DFT results

amorphous InGaZnO_x (In/Ga/Zn molar ratio 2/2/1), Zn atom (neighbours O at 1.98, 1.99 and 2.23 Å; H at 1.65 Å; nearest metal Ga at 3.10 Å; 1.65 Å from the defect) at interstitial H (charge -1; as H on metal; nearest metals Zn at 1.6 Å, In at 2.0 Å, In at 3.3 Å, Ga at 3.4 Å and In at 3.6 Å)
functional: HSE06 ΔSCF on r2SCAN geometries
remark: not checked against measurements; a learned potential made the glass; usually not the lowest form at this charge; includes a lasting rearrangement of the glass; without the cell's charged background, about 0.2 eV higher per unit of positive charge
EB(Zn 2p) − ⟨EB(Zn 2p, defect-free film)⟩: 0.31 eV